compound; symmetry; method; lowest q = 0 optical phonon frequency ν_opt (minus sign if imaginary) [cm^-1]
Hf3Si3N8; Imm2; MACE-MPA-0 (machine-learned potential); -194.3
HgSO4 (mercuric sulfate); F-43m; PBE; -149.6